Computed values

According to r2SCAN molecular dynamics, one impact of a neutral 35 eV Ar atom on bare Si(100), with buckled dimers (p(2×2)) (incident along the normal, aimed at a point 0.1 Å from the middle of the widest gap between the top atoms, on a line that passes 2.00 Å from Si 1.4 Å below the top and 0.10 Å from Si 2.7 Å below the top, slab at 0 K) (remark: one trajectory, not a mean) has a r_min(projectile–Si) over the trajectory of 1.48 angstrom and a largest recoil energy imparted to any one silicon atom of the target of 22.44 eV.